Simulation summary

formula, symmetry, system, method, DFT energy gap at the PBEsol level [eV]
triclinic Mg13Pt2, P-1, compare: mixture, PBEsol, 0.00
cubic Y4Si3, I-43d, compare: mixture, PBEsol, 0.00
ScTi15N8, Imm2, compare: mixture, PBEsol, 0.00
monoclinic Ba2Co(PO4)2, P21/c, compare: mixture, PBEsol, 0.51